Calculated properties

GGA-PBEsol gives ordered SnGe0.5Si1.5N4 [Cc, no. 9] a polycrystalline shear modulus in the Voigt-Reuss-Hill approximation of 81.45 GPa, a Hill Young's modulus E_H of 210.8 GPa, a maximum phonon frequency at Γ (simulation cell) of 977.9 cm-1, a ΔH_mix relative to Ge3Si3N8 (Cc) and Sn3Si3N8 (Cc) of -22.60 meV atom⁻¹, a Poisson's ratio (Hill) of 0.294 and an empirically predicted hardness H_V of 12.30 GPa. PET-MAD-S 1.6 (machine-learned potential) gives Mg3SeTe2 [Cc, no. 9] a polycrystalline shear modulus in the Voigt-Reuss-Hill approximation of 14.76 GPa, a Hill Young's modulus E_H of 39.36 GPa, a Poisson's ratio (Hill) of 0.333, a polycrystalline P-wave velocity of 4.032 km s⁻¹, a S-wave velocity of the polycrystalline material of 2.018 km s⁻¹ and an elastic Debye temperature θ_D of 214.4 K. PET-MAD-S 1.6 (machine-learned potential) gives InCaF6 [Fm-3m, no. 225] a polycrystalline shear modulus in the Voigt-Reuss-Hill approximation of 19.00 GPa, a Hill Young's modulus E_H of 51.20 GPa, a single-crystal elastic constant C11 of 135.3 GPa, a single-crystal elastic constant C12 of 16.23 GPa, a single-crystal elastic constant C44 of 6.58 GPa and a Poisson's ratio (Hill) of 0.347. HSE predicts that AlSc3Se4Te2 [C2, no. 5] has a polycrystalline shear modulus in the Voigt-Reuss-Hill approximation of 28.02 GPa, a Hill Young's modulus E_H of 70.27 GPa, a maximum phonon frequency at Γ (simulation cell) of 308.1 cm-1, a ΔH_mix relative to Sc2Se2Te (Immm) and Al2Se2Te (Immm) of 22.79 meV atom⁻¹, a Poisson's ratio (Hill) of 0.254 and a polycrystalline P-wave velocity of 4.285 km s⁻¹.